First-principles data

At the DFT-PBEsol level, LiTiNO in Pmmn shows a S-wave velocity of the polycrystalline material of 5.335 km s⁻¹ and a Debye temperature ΘD from the average sound velocity of 844.6 K. According to PET-OMat-S (machine-learned potential), orthorhombic In2 La1 Mg2 Y1 Zn4 in No. 21 has a S-wave velocity of the polycrystalline material of 2.072 km s⁻¹ and a Debye temperature ΘD from the average sound velocity of 245.9 K. At the DFT-PBEsol level, tetragonal Cr1 Mo1 Pt8 in No. 83 shows a S-wave velocity of the polycrystalline material of 2.462 km s⁻¹ and a Debye temperature ΘD from the average sound velocity of 334.8 K. At the MACE-MPA-0 (machine-learned potential) level, tetragonal Cr3 Sb8 W1 in No. 89 shows a S-wave velocity of the polycrystalline material of 2.022 km s⁻¹ and a Debye temperature ΘD from the average sound velocity of 242.8 K. According to PET-OMat-S (machine-learned potential), Ba4AsBr2Cl3 in Imm2 has a S-wave velocity of the polycrystalline material of 1.543 km s⁻¹ and a Debye temperature ΘD from the average sound velocity of 150.2 K. According to PET-MAD-S 1.6 (machine-learned potential), monoclinic As2 Bi1 Cd2 Sb1 Sn2 in No. 5 has a S-wave velocity of the polycrystalline material of 1.784 km s⁻¹ and a Debye temperature ΘD from the average sound velocity of 186.9 K. According to DFT-PBEsol, monoclinic Be2 Cd2 S1 Se3 in No. 8 has a S-wave velocity of the polycrystalline material of 2.392 km s⁻¹ and a Debye temperature ΘD from the average sound velocity of 288.7 K. According to SOGGA11, cubic Hg4 S1 Te3 in No. 215 has a S-wave velocity of the polycrystalline material of 1.380 km s⁻¹ and a Debye temperature ΘD from the average sound velocity of 138.7 K. According to PET-MAD-S 1.6 (machine-learned potential), HfTaPd10 in C2/m has a S-wave velocity of the polycrystalline material of 2.277 km s⁻¹ and a Debye temperature ΘD from the average sound velocity of 304.8 K. At the DFT-PBEsol level, monoclinic Ag1 Au1 O4 Sr2 in No. 12 shows a S-wave velocity of the polycrystalline material of 2.188 km s⁻¹ and a Debye temperature ΘD from the average sound velocity of 294.0 K. According to PET-OMat-S (machine-learned potential), Nb3WMo6 in Amm2 has a S-wave velocity of the polycrystalline material of 2.973 km s⁻¹ and a Debye temperature ΘD from the average sound velocity of 389.6 K. According to PET-OMat-S (machine-learned potential), trigonal Ga1 Ge2 Ni9 in No. 164 has a S-wave velocity of the polycrystalline material of 3.045 km s⁻¹ and a Debye temperature ΘD from the average sound velocity of 450.4 K. At the DFT-PBEsol level, monoclinic K2 Sn1 Te4 Zn2 in No. 12 shows a S-wave velocity of the polycrystalline material of 1.606 km s⁻¹ and a Debye temperature ΘD from the average sound velocity of 168.1 K. According to DFT-PBEsol, Ba2SrCaS4 in Cmmm has a S-wave velocity of the polycrystalline material of 2.777 km s⁻¹ and a Debye temperature ΘD from the average sound velocity of 300.8 K. According to DFT-PBEsol, Mg4SbPN6 in Cm has a S-wave velocity of the polycrystalline material of 4.237 km s⁻¹ and a Debye temperature ΘD from the average sound velocity of 610.7 K. According to PET-OMAD-S (machine-learned potential), trigonal In3 Pd1 Pt2 in No. 164 has a S-wave velocity of the polycrystalline material of 1.407 km s⁻¹ and a Debye temperature ΘD from the average sound velocity of 183.2 K.